First-principles data

With r²SCAN+rVV10, we obtain for one He atom in Ta2O5 (amorphous) (at the bottleneck of one simulation cell, within a ring of 5 Ta and 5 O, centered 1.8 Å from the nearest atom of the unperturbed glass, shortest contact He···O 2.06 Å) (remark: a learned potential made the glass; the barrier is only a lower bound for its path) a length of the jump through the saddle point of 3.1 angstrom, a largest shift in position of a glass atom from before to after the hop of 0.3 angstrom, an ETS − E(shallower site) for that single hop at coarser settings of 0.07 eV and an activation energy for that single hop out of the deeper well (coarser computational settings) of 0.57 eV.
With RPBE//rev-vdW-DF2, we obtain for the reaction Ru(CH2CHCH2)* + O* → Ru(CH2CHCH)* + OH* on Ru(0001) (remark: this method puts whole depositions too far uphill) an energy of reaction with all species adsorbed separately of 0.93 eV.
With DFT-HSE06, we obtain for interstitial oxygen in amorphous InGaZnO4 quenched at 3 K/ps (at a site where it rests at charge 0 as a peroxide ion, with O bonded to Ga at 2.04 Å, Zn at 2.13 Å, In at 2.27 Å, and O bonded to In at 2.16 Å, In at 2.20 Å) (remark: a learned potential made the glass; not checked against measurements, and a related check on crystals missed; a single hole may be bound too weakly; one site in one model; includes a lasting rearrangement of the glass) a (0/-) thermodynamic transition level below the conduction band edge of 0.16 eV and an acceptor ionization energy (0/-) of 2.33 eV.
With RPBE//rev-vdW-DF2, we obtain for the reaction CHCHCHCHCHC* → CHCHCHC* + C2H2* on Al-terminated γ-TiAl(110) (remark: not checked against measurements) an energy of reaction with all species adsorbed separately of -0.52 eV.
With HSE06-D3(BJ)//r²SCAN+rVV10, we obtain for the reaction GaCl(g) + NH2* → NH(GaHCl)* (insertion in a surface bond) at a surface Ga atom on otherwise H-terminated GaN(0001) (θ_H = 0.75 ML, neighbouring Ga site occupied by H, cell area 1.05 nm²) (remark: not checked against measurements; the surface rearranged as it relaxed) an activation energy with respect to the adsorbed reactant of 3.07 eV, a transition state energy with respect to the isolated reactants of 0.85 eV and a reverse barrier of 1.82 eV.
With r²SCAN+rVV10, we obtain for the etch step *Al + *NH2 + HF(g) → *Al-F + NH3(g) (HF turning NH2 into NH3) on AlN(0001) surface with three quarters of its outermost Al atoms capped by NH2 and the remainder by NH3 (1.00 nm² slab model) (remark: not checked against measurements; a higher saddle may lie on the way; the polar slab has an unscreened field; the saddle covers only a later part of the step; the saddle covers only part of the step) a backward barrier from the surface-bound products of 1.23 eV.
With r²SCAN+rVV10, we obtain for the reaction Si-CH3 + H2 → Si-H + CH4 of one molecule with one Si-CH3 bond in amorphous organosilicate dielectric (SiCOH) averaging 0.67 methyl groups per silicon atom (simulated as Si27C18O45H54) (on average for 3 bonds taken as representative) (remark: this method missed its lab check on reaction energies; the glass is a bond-switching model) a reaction energy (relative to the gas-phase molecule and pristine glass, by-product in the gas phase, negative if exothermic) of -0.02 eV.
Calculations on the third transition state in the aqueous cleavage of the Si-O bond of Si(OH)2F-OSiH3 (a cluster model of SiO2) by water (helped by HF) (3 further explicit waters, etchant at 1 mol/L, associative path; at this point: Si-O breaks) with B3LYP-D4/C-PCM yield an interatomic distance r(Si-O) for the bond to the departing group of 2.246 angstrom and an imaginary-mode frequency νi (magnitude) of 144 cm^-1.
Calculations on PF2* → PF* + F* on the Si-terminated NiSi2(111) surface with optB88-vdW//rev-vdW-DF2 (remark: not checked against measurements) yield an energy of reaction with all species adsorbed separately of -0.94 eV.
With PBE0-D3(BJ), we obtain for gaseous AlH2(SiH3) a dipole moment μ of 0.22 D, a HOMO eigenvalue of -7.61 eV, a calculated H-L gap of 5.49 eV, a zero-point vibrational energy (ZPVE) of 96.1 kJ/mol, a standard molar entropy at 298 K of 303 J/(mol K) and a harmonic vibrational frequency of the most intense IR band of 763 cm^-1.
Calculations on gaseous MoOF4 (10 Pa in 100 Pa of N2) with PBE0-D3(BJ) (remark: not checked against measurements) yield a log10 of the monomeric fraction of all formula units in equilibrium at 100 °C of 0.0, a log10 of the monomeric fraction of all formula units in equilibrium at 200 °C of 0.0, a log10 of the monomeric fraction of all formula units in equilibrium at 300 °C of 0.0 and a log10 of the monomeric fraction of all formula units in equilibrium at 400 °C of 0.0.
With PBE0-D3(BJ)/SMD//B3LYP-D4 with no outer waters, we obtain for the aqueous conversion of [VOCl2(H2O)3] (distorted octahedral, doublet) to [VOCl2(H2O)2] (square pyramidal, doublet) (balanced by liquid water) (remark: not checked against measurements) a standard Gibbs free energy change at 25 °C of -3.8 kJ/mol.
With transition-state theory on r²SCAN+rVV10 (no better than guessing on published processes), we obtain for the initial uptake of HfCl4 after the inhibitor butanoic acid (100 Pa; a full layer wherever it stays) on bare W(110) versus amorphous Si3N4 with 4.3 NH2 and 4.3 NH per nm² (precursor at 10 Pa) (remark: this method missed its lab check on sticking probabilities; first steps on ideal surfaces, not a film's selectivity; one patch of a glass that a learned potential made; the limits are for a further step that takes 1 s or no time; the slab has a lower form; this approach missed its lab check on selectivity; uptake on Si3N4 is rough; uptake on W(110) is rough) a lower bound on log10 of the ratio of uptake rates, W(110) to Si3N4, at 150 °C of 2.8, a lower bound on log10 of the ratio of uptake rates, W(110) to Si3N4, at 250 °C of -0.1, a lower bound on log10 of the ratio of uptake rates, W(110) to Si3N4, at 350 °C of -2.0, an orders of magnitude by which uptake on W(110) is faster than on Si3N4 at 150 °C, upper limit of 8.5, an orders of magnitude by which uptake on W(110) is faster than on Si3N4 at 250 °C, upper limit of 7.9 and an orders of magnitude by which uptake on W(110) is faster than on Si3N4 at 350 °C, upper limit of 7.2.
With a collision-limit estimate on ωB97M-V//PBE0-D3(BJ), we obtain for the gas-phase reaction Sb(SH)3 → Sb(SH)2 + SH (remark: not checked against measurements) an upper bound on log10(k∞/s⁻¹) at 200 °C of -9.7, an upper bound on log10(k∞/s⁻¹) at 300 °C of -4.9 and an upper bound on log10(k∞/s⁻¹) at 400 °C of -1.6.
With a collision-limit estimate on ωB97M(2)//PBE0-D3(BJ), we obtain for the gas-phase reaction ReF6 → ReF5 + F (remark: not checked against measurements; spin-orbit coupling is treated only roughly) an upper bound on log10(k∞/s⁻¹) at 200 °C of -24.6, an upper bound on log10(k∞/s⁻¹) at 300 °C of -17.3 and an upper bound on log10(k∞/s⁻¹) at 400 °C of -12.1.
Calculations on Hf0.5Zr0.5O2 (Pbcn, SG 60) with manganese at 3.12% of cation sites, charge neutrality being kept by oxygen vacancies at 1.56% of oxygen sites (no applied stress, one SQS realization with cell contents Zr16Hf15MnO63) with DFT-r2SCAN (remark: not checked against measurements) yield a calculated Eg (counting any defect levels) of 1.80 eV.